DFT-r2SCAN run on Ta3AsP2 in P-6m2, #187, (11-20) surface, 5.0 Å film finished: mean distance to the nearest neighbour = 2.525 Å, distance between the film's outermost nuclei = 4.134 Å, shortest distance between two atoms = 2.497 Å